[r2SCAN with semicore states] low-density a-InGaZnO4 (ρ = 4.75 g/cm³), O atom (bonded to 1 In and 2 Zn at 1.87 to 2.06 Å), quenched sample no. 4, free of defects (remark: such values missed their lab check; a learned potential made the glass): C_Q (e²qQ/h) of ¹⁷O = 5.26 MHz